First-principles data

Ba5O9Pt2 in P321
functional: HSE06
magnetization M: 0.00 μB per atom

wurtzite cadmium telluride
functional: the relaxation of a second structure type (r2SCAN+rVV10)
change in DFT band gap on transformation to the rock-salt structure: -1.23 eV
volume change on transformation to the rock-salt structure: -20.4 %

RhTeY in F-43m
functional: the RPA on a second structure type (on r2SCAN's orbitals)
relative energy ΔE of the ZrBeSi structure type (RPA): 134 meV per atom

Bi2Er6Mn in P-62m
functional: r2SCAN
formation enthalpy: -0.55 eV atom⁻¹

kesterite Cu2SiTe4Zn
functional: r2SCAN
compression modulus: 56 GPa

Ni3O9Sr4 in P321, double counting: following, kelvin: 600
functional: r2SCAN+DMFT at 600 K, paramagnetic
E_g (DMFT, paramagnetic): 1.7 eV
largest long-lived local moment of the paramagnet along a single axis from dynamical mean-field theory: 1.90 μB
largest instantaneous local magnetic moment along one axis from DMFT: 1.92 μB

Gd3CuO6 in P-1
functional: r2SCAN+U+rVV10
compression modulus: 142 GPa

AgSbTe in C2/m
functional: r2SCANh
formation enthalpy: -0.07 eV atom⁻¹

C15 Au2Bi
functional: r2SCAN
shear modulus: 23 GPa
Young's modulus: 66 GPa

B3NbNi in Cmcm
functional: r2SCAN
formation enthalpy: -0.54 eV atom⁻¹

B6C3Th2Y in P6/mmm
functional: r2SCAN
compression modulus: 183 GPa

Cs2O9V4 in I-42d
functional: r2SCAN+DMFT at 600 K
share of the density of states projected onto magnetic ions at the poorer edge of that gap: 86 %

INdOs in P-3m1
functional: vdW-DF-cx
density ρ: 8.45 g/cm³
decomposition energy (negative if stable): 17 meV per atom
density of states at the Fermi energy: 0.45 per eV per atom

As2F12Pd in P-1
functional: HSE06
calculated minimum direct band gap: 4.30 eV

LiNbO3-type magnesium titanate in R3c
functional: r2SCAN
magnetization M: 0.00 μB per atom

pyrochlore Lu2V2O7 in Fd-3m
functional: r2SCANh
band gap calculated with the r2SCANh hybrid functional: 1.28 eV
ΔE_g (smallest vertical gap minus band gap, r²SCANh): 0.33 eV